First-principles data

## Ta8W6Mo2PtC8N7 (space group P-6m2), rich: C
PBEsol results
surface formation energy of the most favourable termination of the easiest face at the C-rich extreme: 2.25 J/m2
electron work function for the energetically most favorable surface orientation and termination in the carbon-rich limit: 4.98 eV

## Nb2Hf2C3As (space group P63/mmc), rich: C
PBEsol results
surface formation energy of the most favourable termination of the easiest face at the C-rich extreme: 1.09 J/m2
electron work function for the energetically most favorable surface orientation and termination in the carbon-rich limit: 5.34 eV

## PtNb2C (space group P63/mmc), rich: C
r2SCAN results
surface formation energy of the most favourable termination of the easiest face at the C-rich extreme: 2.00 J/m2
electron work function for the energetically most favorable surface orientation and termination in the carbon-rich limit: 4.34 eV

## Ga2Ti5C3 (space group R-3m)
r2SCAN results
surface formation energy of the most favourable termination of the easiest face at the C-rich extreme: 1.44 J/m2
electron work function for the energetically most favorable surface orientation and termination in the carbon-rich limit: 4.50 eV